Calculated properties

(100)-oriented CaAgNiP2 surface (I-4m2), 6.1 Å thick film / DFT (PBEsol) / vacuum work function: 4.06 eV
(110)-oriented NbP surface (I41md), 7.1 Å thick film / PW91 / vacuum work function: 3.99 eV
vulcanite CuTe, ultrathin sheet, 1-layer / rev-vdW-DF2 (remark: doubtful) / vacuum work function: 4.67 eV
(001)-oriented MnFeGaAs surface (P21), 14.0 Å thick film / DFT (LDA) / vacuum work function: 4.59 eV
Na2CuO2 (Immm), (010) surface, 9.1 Å film / DFT (r2SCAN) / vacuum work function: 3.25 eV
Ta, (110)-oriented film, approx. thickness 14 Å, Ti instead of the outermost Ta / DFT (PBEsol) / vacuum work function: 4.10 eV
WReS4 (Cm), ultrathin sheet, 1-layer / PBE+D3(BJ) / vacuum work function: 4.38 eV
(001)-oriented BaSi surface (Cmcm), 10.4 Å thick film / SCAN / vacuum work function: 2.49 eV
(111)-oriented simple cubic Ge surface (Pm-3m), 4.6 Å thick film / DFT (r2SCAN) / vacuum work function: 3.73 eV; vs measured: Ge (Fd-3m): work function = 4.8 eV (single crystal, (111) face, 300 K, cleaved surface, photoelectric)
(110)-oriented Mn2CdSi surface (P4/mmm), 3.9 Å thick film / DFT (LDA) / vacuum work function: 4.44 eV
(100)-oriented ordered CrAs0.5Sb0.5 surface (Pmn21), 3.6 Å thick film / DFT (PBEsol) / vacuum work function: 4.94 eV
(010)-oriented NaHfGa8 surface (C2/m), 6.7 Å thick film / DFT (PBEsol) / vacuum work function: 4.03 eV